First-principles data

## Mo(CH2CHCH2)(ad) + O(ad) → Mo(ad) + CH2CH(CH2)O(ad) on Mo(111)
rev-vdW-DF2 results
remark: this method puts whole depositions too far uphill
reaction energy (each species adsorbed separately): 1.53 eV

## gas-phase dissociation AlMe3(OH2)⁺ → AlMe2(OH2) + CH3⁺
ωB97M-V//ωB97X-D3(BJ) results
remark: not checked against measurements
dissociation energy at 0 K: 5.47 eV

## Ti(CH3)2 on Al-terminated Al3Ti(110)
rev-vdW-DF2 results
net Bader charge on the adsorbate: -0.51 e
work function change on adsorption (one adsorbate per 1.4 nm²): -0.52 eV
highest harmonic wavenumber of the adsorbate: 3016 cm-1

## w-GaN:Y with Y at 33.3% of cation sites, (0001) film at +3% biaxial strain, one quasi-random Ga32Y16N48 cell, lowest unconstrained path found for polarization reversal in 48 formula units
r2SCAN+rVV10 results
remark: not checked against measurements
switching barrier: 48.6 meV per formula unit

## 4H-SiC, silicon monovacancy adjacent to a carbon antisite on the silicon site, 4H polytype, charge -1, spin 3/2, on the hexagonal site of Si and the quasi-cubic site of Si, about Cs symmetry, nucleus: C with 3 Si at 1.83 Å, 3.63 Å from the atom with the most spin
HSE06 hybrid DFT results
isotropic ¹³C hyperfine coupling a: 46.7 MHz
axial ¹³C hyperfine coupling b (A∥ = a + 2b): 15.6 MHz
net spin on the atom (in its Voronoi cell): 0.541 electrons
net s spin on the atom (in its PAW sphere): 0.028 electrons
net p spin on the atom (in its PAW sphere): 0.270 electrons

## one Al atom on free-standing nanoporous graphene with a H-terminated one-ring pore (6 C atoms removed, 6 rim atoms each bonded to one H)
RPBE on r2SCAN+rVV10 geometries results
remark: not checked against measurements
barrier to pass through the sheet from where it lands: 1.65 eV

## otherwise H-covered Si(110), reaction Sb(CH3)3(g) → Sb(CH3)2* + CH3* (dissociative adsorption) at two bonded surface atoms (bare Si and bare Si), 1.25 nm² cell
HSE06-D3(BJ)//r2SCAN+rVV10 with a ωB97M-V cluster correction results
remark: not checked against measurements
adsorption energy before reaction (negative if bound): -1.42 eV
reaction energy (from the separated reactants to the product): -2.75 eV

## gas-phase oxidative addition Ir(acac)(cod) + H2O → IrH(acac)(cod)(OH), acac: acetylacetonate, cod: 1,5-cyclooctadiene
ωB97M-V//ωB97X-D3(BJ) results
remark: this method missed its lab check on activation energies
activation enthalpy at 298 K (from separated reactants, singlet path): 139.2 kJ/mol